Calculated properties

## fluorinated monoclinic HfO2(-111), with 18.3 F per nm², surface Hf atom (bonded to 3 O and 4 F, and to N of the adsorbate; 2.0 Å below the adsorbate-free surface's top heavy atom) beside intact adsorbed HNMe2, coverage 0.76 per nm²
PBEsol ΔSCF on r2SCAN+rVV10 geometries results
remark: its lab check passed, but had no case like this; the surface is metastable, as it has a lower form; its calibration, in a metal, may not carry over; a bond of the surface opens; less sure for a transition metal in a compound
BE(Hf 4f7/2) relative to E_vac of the surface prior to adsorption (single-line experimental calibration): 24.23 eV